Simulation summary

At the MS2 level, Ca3AsFBr2 (P4/mmm) shows a reciprocal of the direction-averaged inverse hole effective mass of 0.411 m0.

According to DFT (PBEsol), Na2AsPS4 (P1) (+1% uniaxial strain along [001]) (remark: without LO-TO splitting) has a maximum zone-center phonon frequency (no LO-TO splitting) of 501 cm-1.

At the OFR2 level, Y₄AsBiSb₂ (Cmmm, #65) (under biaxial strain of -2.4% in the (001) plane) shows a V/N of 27.1 Å³/atom.

At the optB88-vdW level, HfTiTe4 (P2/m) (at 6 GPa) shows a DOS within ~0.2 eV of EF of 0.357 states/eV per atom.

According to r2SCAN meta-GGA, Rb2NaKH4 (Cmmm) has a V/N of 23.1 Å³/atom.

At the PET-MAD-S 1.6 (machine-learned potential) level, TaGe₂ (Fddd, #70) (remark: without LO-TO splitting) shows a maximum zone-center phonon frequency (no LO-TO splitting) of 265 cm-1.

At the HISS level, ordered Zr₀.₂₅Ti₀.₇₅S₂ (R3̄m, #166) (at a pressure of 3 GPa) shows a V/N of 19.6 Å³/atom.

At the PET-OMAD-S (machine-learned potential) level, Ca₃Zn₂Ga (P4/mmm, #123) (+1% biaxial strain in (100), no Poisson relaxation) (remark: without LO-TO splitting) shows a maximum zone-center phonon frequency (no LO-TO splitting) of 173 cm-1.

According to DFT (PBEsol), Ag₅Cu₃ (P4/mmm, #123) (remark: without LO-TO splitting) has a maximum zone-center phonon frequency (no LO-TO splitting) of 230 cm-1.

At the PET-OMAD-S (machine-learned potential) level, Ba₂TiPtO₆ (Fm3̄m, #225) (remark: without LO-TO splitting) shows a maximum zone-center phonon frequency (no LO-TO splitting) of 730 cm-1.

According to DFT (PBEsol), HfTiCSb (P6₃mc, #186) has a ΔHf of -0.79 eV atom⁻¹.

At the HSE06 hybrid DFT level, InAl4P5 (Imm2) (remark: doubtful: it includes the strain energy of another functional's geometry) shows a ΔHf of -0.65 eV atom⁻¹.

According to r2SCAN meta-GGA, Ba₂CN₂BrI (Cm, #8) (at a pressure of 1.5 GPa) (remark: without LO-TO splitting) has a maximum zone-center phonon frequency (no LO-TO splitting) of 2013 cm-1.

At the HSE06 hybrid DFT level, BaPtBiO₆ (P312, #149) (under uniaxial strain of -1% in the [112̄0] direction) shows a theoretical band-gap energy of 0.00 eV.

At the WC level, CaCu2Ge2 (I4/mmm) shows a DOS within ~0.2 eV of EF of 0.311 states/eV per atom.

At the OFR2 level, LuCu₄In (F4̄3m, #216) (under biaxial strain of +1.2% in the (001) plane) shows a V/N of 14.9 Å³/atom.